DFT results

Task: estimate the r2SCAN on r2SCAN+rVV10 geometries result for intact adsorbed HNMe2 on anatase TiO2(001) hydroxylated to 4.7 terminal OH groups/nm² (coverage 0.78 × 10¹⁴ cm⁻²) (remark: the real surface's full reconstruction is left out; at best metastable, as a reacted form is lower).
Answer: change in vacuum level on adsorption (after minus before) -0.64 eV

Q: What does r2SCAN on r2SCAN+rVV10 geometries give for reacted GeCl4 (split into Cl3Ge (on Hf and O) and Cl (on Hf)) on bare monoclinic HfO2(-111) (coverage 0.76 per nm²) (remark: other products may be lower)?
A: The change in vacuum level on adsorption (after minus before) is -0.02 eV.

Task: estimate the r2SCAN on r2SCAN+rVV10 geometries result for intact adsorbed dicobalt hexacarbonyl tert-butylacetylene on beta-Si3N4 (0001) (clean surface) (coverage 0.67 × 10¹⁴ cm⁻²) (remark: the surface is metastable, as it has a lower form; partly dissociated, with a bond stretched by over 18%; at best metastable, as a reacted form is lower; a bond of the surface opens).
Answer: change in vacuum level on adsorption (after minus before) 0.03 eV

Q: What does r2SCAN on r2SCAN+rVV10 geometries give for intact adsorbed H2S on bare, unpassivated (110) In0.5Ga0.5As (coverage 0.69 × 10¹⁴ cm⁻²) (remark: the alloy is an ordered stand-in)?
A: The change in vacuum level on adsorption (after minus before) is -0.15 eV.

Q: What does r2SCAN on r2SCAN+rVV10 geometries give for intact adsorbed Si2H6 on clean monoclinic ZrO2(-111) slab (coverage 0.75 × 10¹⁴ cm⁻²) (remark: at best metastable, as a reacted form is lower)?
A: The change in vacuum level on adsorption (after minus before) is 0.28 eV.

Q: What does r2SCAN on r2SCAN+rVV10 geometries give for intact adsorbed HCOOH on bare Cu2O(111) (coverage 0.81 per nm²) (remark: another termination may be more stable; the surface is metastable, as it has a lower form; partly dissociated, with a bond stretched by over 18%; includes a rearrangement of the slab)?
A: The change in vacuum level on adsorption (after minus before) is -0.34 eV.

Task: estimate the r2SCAN on r2SCAN+rVV10 geometries result for reacted aniline (split into C7H9N (with CH3 from the slab, with no bond to the surface) and H (on O)) on α-cristobalite SiO2(101) with 4.9 OCH3 per nm² (coverage 0.61 per nm²) (remark: other products may be lower).
Answer: change in vacuum level on adsorption (after minus before) 0.15 eV

Task: estimate the r2SCAN on r2SCAN+rVV10 geometries result for the adsorbed product of the step SiCl3* → SiCl2* + Cl* (earlier: Si2Cl6 dissociates at its bond to SiCl3; SiCl3 = trichlorosilyl) on pristine (0001) facet of α-phase Al2O3 (coverage 0.73 × 10¹⁴ cm⁻²) (remark: the product may have lower forms).
Answer: change in vacuum level on adsorption (after minus before) 0.87 eV